SiSiSi(a) → Si₂(a) + Si(a) on the Ru(101̄5) facet | harmonic transition-state theory on r2SCAN+rVV10//rev-vdW-DF2 (remark: the same calculation in rev-vdW-DF2 missed its lab check on barriers; an adsorbate's atoms are at most weakly bonded to each other; the barrier may be too low, as DFT didn't follow the whole path) | log10 of the forward rate constant in s⁻¹ (200 °C) 1.5 | log10 of the forward rate constant in s⁻¹ (300 °C) 3.5 | log10 of the forward rate constant in s⁻¹ (400 °C) 4.8 | log10 of the backward rate constant in s⁻¹ (300 °C, per site at unit coverages) 1.4
reaction Mo((CH3)3CN)2(N(CH3)2)2* → Mo((CH3)3CN)2(N(CH3)2)* + N(CH3)2* on Mo(110) precovered with 1.1 (CH3)3CN per nm², lateral cell area: 1.75 nm² | harmonic transition-state theory on RPBE//rev-vdW-DF2 (remark: an adsorbed state may be short-lived; the barrier may be far too high, as the top wasn't joined to the reactant; no saddle, as the path falls straight to the products; may be too fast, as any rise to the separated fragments isn't counted; the reactant is unbound in this method, so this means little) | log10 of the forward rate constant in s⁻¹ (200 °C) 12.4 | log10 of the forward rate constant in s⁻¹ (300 °C) 12.7 | log10 of the forward rate constant in s⁻¹ (400 °C) 12.9